We ran r²SCAN+U on Cs2NiCoO4 [C2] and found that its formation energy from the elements is -1.27 eV atom⁻¹.
We ran DFT (PBE) on hexagonal NiCrAs [P-62m] (spin-restricted) and found that its B0 is 191 GPa.
When Na2CrMoS4 [P2/m] is calculated with HSE06 hybrid DFT, the computed Eg is 1.84 eV.
In experiments on MnO2 (phase not stated), the formation enthalpy is -520 kJ/mol (298 K). We ran r²SCAN+U on MnO2 [I4/m] and found that its formation energy from the elements is -1.83 eV atom⁻¹.
When Mn2Ni2GeAs [P-4m2] is calculated with r2SCAN meta-GGA, the net magnetization is 1.21 μB/atom.
When SiO2 (cristobalite) is measured, the formation enthalpy is -3.142 eV/atom (298 K). We ran r2SCAN meta-GGA on tetragonal SiO2 [I-42d] and found that its formation energy from the elements is -3.02 eV atom⁻¹.
When orthorhombic Ba4AsCl5 [Immm] is calculated with r²SCAN+rVV10, the formation energy from the elements is -2.58 eV atom⁻¹.
When cubic PdNaH3 [Pm-3m] is calculated with r2SCAN meta-GGA, the formation energy from the elements is -0.30 eV atom⁻¹.
When orthorhombic TaPO2N2 [Cmcm] is calculated with r²SCAN+rVV10, the net magnetization is 0.00 μB/atom.
We ran a test of r²SCAN+U's magnetic order (no splitting calculated) on NiMnO3 [R3c] and found that its average altermagnetic spin splitting (HSE06) is 0.000 eV.
When orthorhombic Ga7Ni9 [Immm] is calculated with r2SCAN meta-GGA, the volume is 11.7 Å³ per atom.
When orthorhombic Sn2GaLa2 [Pbam] is calculated with r2SCAN meta-GGA, the volume is 28.8 Å³ per atom.